Calculated properties

Compound, Symmetry, Case, Method, Remark, E_f [eV per atom], measured
Mg8TiSi3O16, Pm, -, r²SCAN, -, -3.12, -
Zr2NbReS8, Imm2, -, HSE06+D3(BJ), -, -1.30, -
W₅V₃, "Cmmm, #65", -, LAK, doubtful: it includes the strain energy of another functional's geometry, -0.06, -
PbSi₄C₅, "Cm, #8", -, GGA-PBEsol, -, 0.15, -
Zr6C, P-31m, -, r²SCAN, -, -0.27, -
Ba2WAlO6, Fm-3m, -, LDA, -, -3.06, -
Sr3Sb2O8, R-3m, -, HSE, -, -2.17, -
InGa3Al2As2Sb4, P1, P1 order with 36% unlike pairs, PET-MAD-S 1.6 (machine-learned potential), -, -0.30, -
Hf₅Ni₃, "P4/mmm, #123", -, GGA-PBEsol, -, -0.35, -
Y₃Se₄, "R3̄m, #166", -, SOGGA, doubtful: it includes the strain energy of another functional's geometry, -1.78, -
Cu₃As, "Pm3̄n, #223", -, LDA, doubtful: it includes the strain energy of another functional's geometry, 0.13, Cu3As (phase not stated): formation enthalpy -2.8 kcal/mol (298 K)
chalcopyrite ZnSiP₂, -, -, PET-OMAD-S (machine-learned potential), -, -0.32, formation enthalpy -123.9 kJ/mol
Y2Pt4In3, P-3m1, -, r²SCAN, -, -0.88, -
Pb4Si7C, Pm, -, HSE, doubtful: it includes the strain energy of another functional's geometry, 0.42, -
Cu₂HgSiS₄, "I4̄2m, #121", -, r²SCAN, -, -0.50, -
MnCoPd₂Ge₈, "I4mm, #107", -, GGA-PBEsol, not the ground state, -0.02, -
Sr₂MgPBi, "P4/mmm, #123", -, HSE, doubtful: it includes the strain energy of another functional's geometry, -0.86, -
Sn₄GeS₄Se₆, "P3m1, #156", -, r²SCAN, doubtful: it includes the strain energy of another functional's geometry, -0.37, -
CdMgTiSe4, I-4, -, SG4, -, -0.79, -
AuBiO₂, "C2/m, #12", -, LDA, doubtful: it includes the strain energy of another functional's geometry, -0.90, -
Ga₂HfO₅, "Cmcm, #63", -, GGA-PBEsol, -, -2.53, -
CrPt₅, "P4/mmm, #123", -, GGA-PBEsol, -, -0.12, -
InGa₃PBi₃, "Pmm2, #25", -, vdW-DF-C09, -, 0.03, -
Ni₈CuAg, "P4/m, #83", -, r²SCAN, -, 0.13, -
Sc₄ZrHg, "P4/mmm, #123", -, PET-OMat-S (machine-learned potential), -, -0.11, -
Ga₈C₄S₂TeSe, "Imm2, #44", -, PET-OMAD-S (machine-learned potential), -, 0.34, -
SrBiO3, C2/m, -, r²SCAN, -, -2.01, -
Co₆Zn₃Al₂Ga, "Cmmm, #65", -, GAM, doubtful: it includes the strain energy of another functional's geometry, -0.19, -
MgBe₂S₃, "Cc, #9", -, optB86b-vdW, -, -1.30, -
Cd₂InVAs₄, "I4̄, #82", -, rSCAN, doubtful: it includes the strain energy of another functional's geometry, -0.15, -
KMoBr6, R-3m, -, HSE, doubtful: it relaxed to a cell whose proportions differ from the given one's by over 8%, -0.92, -
RuIn₂, "P4/mmm, #123", -, r²SCAN, -, -0.17, -